First-principles data

monoclinic Ga3Al3InP4Sb3 [#8], biaxial ε∥ = +1.5%, (001) plane
functional: SevenNet-0+D3(BJ) (machine-learned potential)
ΔE vs. the undeformed cell: 2.804 meV/atom
mean in-plane stress (negative in compression): 1.241 GPa

Ti3Cd2 [R-3m], on the lattice of Ti3Al2
functional: r²SCAN
mean nearest-neighbor separation: 2.751 angstrom
mean Cd-site bond distance (CN = 14): 2.965 angstrom

rhombohedral gold nickel sulfide AuNiS2 [#166]
functional: PBEsol
atomic volume: 17 Å3/atom

cubic Na4Cl3Br [#221]
functional: r²SCAN
length of lattice vector a: 5.702 angstrom
volumetric mass density: 2.492 g/cm^3
mean nearest-neighbor separation: 2.851 angstrom
average distance from Na to its 6 nearest neighbors: 2.851 angstrom

AlSiO3 [P-31m]
functional: PBEsol
minimum optical phonon frequency ω_min at the Γ point (imaginary modes negative): 265.1 cm-1

Cu2CdGeSe2S2 [P1]
functional: PET-OMat-S (machine-learned potential)
bulk modulus K: 60 GPa

CrB2 [P63/mmc]
functional: HISS
remark: without LO-TO splitting
ω_max(Γ): 1096 cm-1

tetragonal copper nickel aluminum phosphide CuNi4AlP [#123], lattice parameters set to PdNi4AlP values
functional: PBEsol
phonon contribution to the basal-plane electrical resistivity at room temperature: 11.52 μΩ cm
phonon-limited electrical resistivity ρc at room temperature: 6.635 μΩ cm
λep: 0.191
electron mean free path at room temperature: 14.07 nm

tetragonal intermetallic Sc2RuIn [#123], P = 1.5 GPa
functional: HSE06
DOS within ~0.2 eV of EF: 0.224 states/eV per atom
average Fermi velocity: 7.749 10⁵ m/s

monoclinic copper zirconium sulfide Cu2ZrS3 [#12]
functional: vdW-DF3-opt2
calculated energy gap: 0.6 eV

tetragonal barium magnesium copper arsenide BaMgCuAs2 [#119]
functional: PBEsol
DOS within ~0.2 eV of EF: 0.453 states/eV per atom
GH: 27.26 GPa
Hill-averaged Young's modulus: 70.10 GPa
C11: 107.9 GPa
C12: 29.48 GPa
C13: 43.59 GPa

cubic barium hafnium tantalum oxide Ba2HfTaO6 [#225]
functional: r²SCAN
λep: 0.208
electron mean free path at room temperature: 13.32 nm

tetragonal cadmium tin zinc telluride CdSnZn2Te4 [#82]
functional: vdW-DF2
directional harmonic mean hole mass ⟨1/mh*⟩⁻¹: 0.580 m_0

ZrMoS4 [Pm], -1.5% biaxial strain in the (001) plane
functional: GFN1-xTB (tight binding)
remark: doubtful: it relaxed to a cell whose proportions differ from the given one's by over 8%
minimum optical phonon frequency ω_min at the Γ point (imaginary modes negative): 106.5 cm-1

Sr2Bi2O2S3 [C2/m]
functional: r2SCAN+rVV10
formation energy from the elements: -1.8 eV per atom

trigonal cesium yttrium selenide CsYSe2 [#164]
functional: PET-OMat-S (machine-learned potential)
remark: without LO-TO splitting
ω_max(Γ): 198 cm-1